Computed values

r2SCAN run on wurtzite AlN (P63mc, hexagonal), (V_N + V_Al) complex, total magnetic moment 1 μB for q = -1 and 0 μB for q = -2 (remark: such values missed their lab check) finished: PL band width W(0 K) for electron capture by the -1 state = 0.58 eV
HSE06 run on monoclinic HfO2, (Ti_Hf + Lu_Hf) complex, charge 0, spin 1/2, about C1 symmetry, nucleus: O with 1 Ti at 2.08 Å and 2 Hf at 2.23 to 2.27 Å, with the most spin finished: integrated p spin density inside the atomic PAW sphere = 0.663 electrons
LC-ωPBE-D3(BJ)/SMD//B3LYP-D4 run on the aqueous cleavage of the Si-N bond of Si(NHSiH3)3-NH2 (a cluster model of silicon nitride) by NH3, 3 further explicit waters, etchant at 1 mol/L, associative path (remark: this method missed its lab check; ωB97M-V's Si-N barriers are far below those from measured etch rates) finished: maximum Gibbs energy rise from the reactants or any minimum to a later transition state at 25 °C = 68.4 kJ/mol, log10 of the pseudo-first-order Eyring rate constant per bond in s⁻¹ at 25 °C and 1 mol/L etchant = 0.8
HSE06 run on monoclinic indium gallium zinc oxide (InGaZnO4) (P2/m, monoclinic), point defect F_i, Ga and Zn ordered in rows, charge +2, spin 3/2, about Cs symmetry, nucleus: In with 6 O at 2.14 to 2.25 Å, 7.38 Å from the atom with the most spin, mean of 2 alike finished: N↑ − N↓ in the atom's Voronoi cell = -0.001 electrons
LAK on r2SCAN geometries run on Te-site-doped CdTe (F-43m) with 9.0×10²⁰ N atoms per cm³ (6.25% of that sublattice), without spin-orbit coupling, r2SCAN+rVV10 cell size and shape kept as before doping, periodically spaced neutral dopants (remark: the same calculation in HSE06 missed its lab check) finished: doping-induced increase in optical bandgap = -0.036 eV, optical effective mass of holes m*_opt = 0.708 m₀, unscreened free-carrier plasma energy = 1.33 eV
r2SCAN run on N on C's site with added H near the interface of nitrided SiO2 on the polar faces of 4H-SiC, 6.4 Å into 4H-SiC from interface 1, Si face (0001) of 4H-SiC against nitrided SiO2 (remark: one site in one model; a metastable level in HSE06; the passivant doesn't stay bonded at the defect; its depth differs with its charge; the same calculation in HSE06 missed its lab check) finished: (+2/+1) charge transition level above the VBM of 4H-SiC = 1.44 eV
HSE06 run on 4H-SiC (P63mc, hexagonal), (V_Si + V_C) complex, ground-state configuration in each charge state (remark: not checked against measurements) finished: variation in defect formation energy with Fermi level at the top of the valence band, charge state -1, isotropic volume change of -1.5% = -24 meV, variation in defect formation energy with Fermi level at the top of the valence band, charge state -1, isotropic volume change of +1.5% = -1 meV, formation enthalpy change of the defect in charge state -1 with -2% equibiaxial strain in the (001) plane, Fermi energy at the valence-band edge = -363 meV, formation enthalpy change of the defect in charge state -1 with +2% equibiaxial strain in the (001) plane, Fermi energy at the valence-band edge = -116 meV, strain-induced shift in formation energy for the lowest-energy defect orientation, uniaxial stress along [100], -1% strain, q = -1, E_F = E_VBM = -141 meV, strain-induced shift in formation energy for the lowest-energy defect orientation, uniaxial stress along [100], +1% strain, q = -1, E_F = E_VBM = -73 meV
HSE06 ΔSCF on r2SCAN+rVV10 geometries run on clean diamond C(100)(2×1), symmetric-dimer reconstruction, surface C atom (bonded to H and 3 C; 0.1 Å above the adsorbate-free surface's top heavy atom) beside reacted acetylacetone (enol) (split into C5H7O2 (on C) and H (on C)), surface concentration Γ = 0.99 nm⁻² (remark: other products may be lower) finished: C 1s BE (vs. E_vac of the adsorbate-free surface, one-point calibration to experiment) = 290.24 eV, ΔE_B(C 1s) relative to the substrate line = -0.76 eV
PBEsol at r2SCAN's lattice run on m-ZrO2, (Y_Zr + C_O) complex, charge -1, at a 4-fold site of O, C1 symmetry, local vibrational mode: the only one, an asymmetric Zr-C-Zr stretch (remark: its lab check passed, but had no case like this; may lie within the host's longitudinal optical band) finished: harmonic wavenumber ν̃ = 803 1/cm
harmonic transition-state theory on rev-vdW-DF2 run on decomposition of surface-bound N2O to surface-bound N2 and oxygen adatom on Pt(111) (remark: this method missed its lab check on barriers) finished: log10 k_f(200 °C) in s⁻¹ = 7.9, log10 k_f(300 °C) in s⁻¹ = 8.6, log10 k_f(400 °C) in s⁻¹ = 9.1, lg(k_rev/s⁻¹) at 300 °C, site-normalised, unit coverages = -6.1, log10 of the reaction probability per incident gas molecule at 300 °C = -4.8
r2SCAN+rVV10 run on bare GaN(10-10), N atom (bonded to 2 C and Si, and to Ga of the surface) of intact adsorbed SiMe3(NMe2), coverage 1.01 per nm² (remark: at best metastable, as a reacted form is lower) finished: d_N-C = 1.49 Å, d_N-Si = 1.85 Å, length of the N-Ga bond to the substrate = 2.11 Å, vertical distance above the highest heavy atom of the adsorbate-free surface = 2.1 Å
harmonic transition-state theory on RPBE//rev-vdW-DF2 run on dissociation of adsorbed CH3CH(CH3)OH into CH3C(CH3)OH* and H* on Ru(0001) bearing 1.3 2,3-dimethyl-1,3-butadiene per nm², 1.59 nm² cell, dmbd: 2,3-dimethylbutadiene (remark: any barrier to entering the layer is left out; may be too fast, as any rise to the separated fragments isn't counted) finished: base-10 logarithm of the reaction probability per incident gas molecule at 300 °C, if not blocked by the layer = -14.8
rev-vdW-DF2 run on reaction AlH3(N(CH3)3)* → AlH3* + N(CH3)3* on Al/Ni-terminated NiAl(110) precovered with 2.1 PF3 per nm², A = 0.94 nm² (remark: this method missed its lab check on clean surfaces' barriers; only an estimate, as no saddle converged) finished: intrinsic activation energy of the surface step, from the adsorbed reactant = 0.88 eV, transition-state energy referenced to the vapor-phase reactant = -1.24 eV
rev-vdW-DF2 run on OH-terminated amorphous SiO2 (4.1 OH nm⁻²), band of the symmetric Hf-O stretch of OH bonded to Hf (mixed with the motion of the slab's own bonds; one mode per cell) at the reacting site before the step O-H* + O-Hf(OH)3* → (O)2Hf(OH)2* + H2O (earlier: HfCl4 binds at O-H and loses Cl as HCl, then H2O replaces the grafted group's Cl with OH, releasing HCl (three times)), simulation cell of 1.5 nm² (remark: one small patch, and a learned potential made the glass) finished: average length of the stretching bonds = 1.935 Å
HSE06 run on c-BN, (C_B + C_B) complex, charge -1, spin 1/2, about C1 symmetry, nucleus: C with 1 C at 1.45 Å and 3 N at 1.47 to 1.49 Å, part of the defect, 1.45 Å from the atom with the most spin (remark: this charge is never the stable one) finished: smallest-magnitude principal value of the ¹³C hyperfine tensor = -15.1 MHz, ¹³C hyperfine tensor eigenvalue with the second-largest absolute value = -19.5 MHz, A(¹³C) principal value (largest in magnitude) = -26.2 MHz, core contribution to A_iso(¹³C) = 1.30 MHz
PBEsol run on single Mg adatom on the Cu(110) surface (remark: the same calculation in r2SCAN+rVV10 missed its lab check on barriers) finished: E_d (hopping, easiest direction) = 0.136 eV, hopping barrier in the direction with the second-lowest diffusion barrier = 0.871 eV, surface exchange barrier = 0.331 eV
transition-state theory on RPBE//r2SCAN+rVV10 run on bare Ge(100)-p(2×2), buckled-dimer reconstruction, reaction SiCl3* → SiCl2* + Cl* (further dissociation; following Si2Cl6 → SiCl3* + SiCl3*; the grafted Si is bonded to one Ge of the surface; SiCl3 = trichlorosilyl), surface supercell of 1.28 nm² (remark: not checked against measurements; the saddle may be that of another motion) finished: decadic logarithm of the kinetic constant for passing over the barrier, k in s⁻¹, at 100 °C = -0.9, decadic logarithm of the kinetic constant for passing over the barrier, k in s⁻¹, at 200 °C = 2.1, decadic logarithm of the kinetic constant for passing over the barrier, k in s⁻¹, at 300 °C = 4.1, decadic logarithm of the kinetic constant for passing over the barrier, k in s⁻¹, at 400 °C = 5.5
r2SCAN molecular dynamics run on InGaAs2, recoiling Ga atom, CuAu-ordered zinc blende structure, bonded to 4 As, 144-atom cell at 0 K (remark: not checked against measurements) finished: ⟨E_d⟩ for any residual damage over 6 randomly chosen directions = 15.7 eV, minimum threshold displacement energy E_d,min for any permanent damage, over 10 sampled recoil directions = 7.24 eV, mean threshold displacement energy for a Frenkel pair, not necessarily of the struck atom, over 6 random directions = 17.8 eV, E_d,min for a Frenkel pair of any atom, not just the primary knock-on atom, over 10 directions tried = 7.24 eV
HSE06 run on HfZrO4 (Pc), N on O's site, on the O site with 2 Hf + 1 Zr neighbours at a mean 2.11 Å, net spin 1 μB at charge +2 and 0 μB at charge +1, in a metastable form at charge +1 (remark: such values missed their lab check) finished: lattice relaxation energy in charge state +2, starting from the relaxed structure of charge state +1 = 1.26 eV, dimensionless Huang–Rhys coupling constant S for the defect relaxing in charge state +2 from its charge +1 geometry = 30, effective vibrational energy ħΩ of the charge +2 state along the +2/+1 configuration coordinate = 36 meV, lattice relaxation energy in charge state +1, starting from the relaxed structure of charge state +2 = 1.22 eV, dimensionless Huang–Rhys coupling constant S for the defect relaxing in charge state +1 from its charge +2 geometry = 33, effective vibrational energy ħΩ of the charge +1 state along the +2/+1 configuration coordinate = 32 meV
rev-vdW-DF2 run on the reaction NiCp(NO)(g) + 11/2 O2(g) → Ni(s) + 5 CO2(g) + 3/2 H2(g) + NO(g) + H2O(g) (remark: this method missed its lab check, putting depositions too far uphill) finished: E_elec(products) − E_elec(reactants) = -21.74 eV, Gibbs reaction energy at 200 °C, all gases at 1 bar each = -22.97 eV, Gibbs reaction energy at 300 °C, all gases at 1 bar each = -23.20 eV, Gibbs reaction energy at 400 °C, all gases at 1 bar each = -23.44 eV
LAK + Landauer transport run on Cu_Si substitutional defect at the Σ3 (112)/[1-10] symmetric tilt GB in fluorite CoSi2, areal solute density 2.89 atoms/nm² (remark: the same calculation in r2SCAN missed its lab check on pure metals' clean boundaries; may not be converged) finished: solute-induced increase in specific grain boundary resistance = 0 fΩ m², Sharvin-corrected specific resistance = 1.80 fΩ m², average probability of electron reflection = 59.3 %, Landauer–Büttiker conductance per unit area = 0.3288 ×10¹⁵ S/m²
HSE06 run on N-decorated O vacancy near the interface of amorphous HfO2 on amorphous SiO2, 2.0 Å from interface 1 on the amorphous HfO2 side (remark: one site in one model; the defect moves or rebonds away from this site; a lower structure may be missing; the passivant doesn't stay bonded at the defect; an unsure charge correction; not checked against measurements) finished: energy released on binding a free N atom, with the Fermi level at the valence-band maximum of amorphous HfO2 = 5.00 eV
HSE06 ΔSCF on r2SCAN+rVV10 geometries run on amorphous Si3N4 surface bearing 4.3 F nm⁻² and 4.3 NH nm⁻², O atom (in O2; bonded to O, and to Si of the surface) of reacted O3 (split into O (on N) and O2 (on Si)), surface concentration Γ = 0.86 nm⁻² (remark: its lab check passed, but had no case like this; one small patch, and a learned potential made the glass; the surface is metastable, as it has a lower form; other products may be lower) finished: O 1s BE (vs. E_vac of the adsorbate-free surface, one-point calibration to experiment) = 537.87 eV
HSE06 run on cubic magnesium oxide (MgO) (Fm-3m, cubic), (V_Mg + Ga_Mg) complex, ground-state configuration in each charge state (remark: the supercell may bias an open shell's anisotropy; not checked against measurements) finished: lowest eigenvalue of the elastic dipole tensor in charge state +1, with the Fermi level at the VBM (positive for lattice expansion) = -0.6 eV, intermediate principal component of the defect elastic dipole in charge state +1, Fermi energy at the valence-band maximum, positive for a defect that expands the host = 1.1 eV, largest principal value of the elastic dipole tensor in charge state +1 with the Fermi level at the VBM (positive for lattice expansion) = 2.3 eV
HSE06 on r2SCAN geometries run on amorphous In-Zn oxide (In:Zn = 1:2), O atom (bonded to 2 In and 2 Zn; 2.46 Å from the defect) at an O vacancy holding two H (charge 0; as two H on metals; the missing O was bonded to 2 In and 2 Zn; nearest metals In at 2.1 Å, Zn at 2.2 Å, Zn at 2.4 Å, In at 2.8 Å and Zn at 3.0 Å) (remark: such values missed their lab check; a learned potential made the glass; includes a lasting rearrangement of the glass; the sign means little, as η is near 1) finished: ¹⁷O quadrupolar coupling constant C_Q = 1.33 MHz
LC-ωPBE-D3(BJ)/SMD//B3LYP-D4 run on Si–N bond cleavage by aqueous OH⁻ in the silicon nitride cluster model SiF3-NHSiH3, 4 added explicit waters, c(etchant) = 1 mol/L, along the associative path (remark: this method missed its lab check; the change with temperature is unreliable; ωB97M-V's Si-N barriers are far below those from measured etch rates) finished: log10 of the pseudo-first-order Eyring rate constant per bond in s⁻¹ at 80 °C and 1 mol/L etchant = 4.7
B3LYP-D4/C-PCM run on intermediate species in In–O bond rupture via HCl attack on In(OH)2(H2O)-OIn(OH)2(H2O) (a molecular model of In2O3) in aqueous medium, 3 further explicit waters, etchant at 1 mol/L, its parts already together, a path on which the metal first binds the new group; at this point: with the bond whole and a new group other than water on the metal finished: angle between the newly formed bond and the leaving-group bond = 173 degrees
LAK with a full core hole on r2SCAN geometries run on amorphous In-Ga oxide (In:Ga = 1:5), O atom (neighbours Ga at 1.84 Å (which has 5 O), Ga at 1.92 Å (5 O), In at 2.07 Å (5 O)), defect-free, quenched sample 1, 1 eV broadening, energy scale calibrated to ZnO's measured peak (remark: such values missed their lab check; a learned potential made the glass) finished: O K-edge onset energy (σ = 0.25 Mb) = 531.91 eV, intensity-weighted mean energy of the O K-edge absorption (528–548 eV) = 538.99 eV, O K-edge NEXAFS peak position (1st of 3) = 534.6 eV, absorption peak position E_peak at the O K edge (peak 2 of 3) = 539.3 eV, hν at O K-edge XAS peak 3 of 3 = 542.1 eV
PBEsol ΔSCF on r2SCAN+rVV10 geometries run on Ir(111) surface with a 1/4 ML (2×2) oxygen overlayer in fcc hollow sites, I atom (in I3Ti; bonded to Ti) of reacted TiI4 (split into I3Ti (on Ir and O) and I (on Ir)), surface concentration Γ = 0.98 nm⁻² (remark: its lab check passed, but had no case like this; other products may be lower) finished: I 3d5/2 binding energy (referenced to the Fermi level, calibrated to one measured line) = 618.58 eV
HSE06 run on substitutional carbon (C_O) with additional hydrogen near the a-SiO2/a-InGaZnO4 heterointerface, 2.2 Å from interface 2 on the amorphous InGaZnO4 side (remark: one site in one model; a metastable level; the passivant doesn't stay bonded at the defect; includes a wider rearrangement of the stack; an unsure charge correction; this method missed its lab check) finished: +4/+3 trap level above the valence band edge of amorphous InGaZnO4 = 1.52 eV
PBEsol at r2SCAN's lattice run on C-type Y2O3, (O_i + Hf_Y) complex, C1-symmetric defect with net charge -1 finished: d(O–Hf) at the defect = 2.061 Å
RPBE//rev-vdW-DF2 run on SiH3Cl on CoSi(100) (Co/Si termination) precovered by 1,4-diisopropyl-1,4-diazabutadiene at 0.6 per nm², 1.56 nm² cell, iPr-dad: 1,4-diisopropyl-1,4-diazabutadiene (remark: the same calculation in rev-vdW-DF2 missed its lab check on clean surfaces; it may split as it lands) finished: E_ads (negative if bound) = -0.76 eV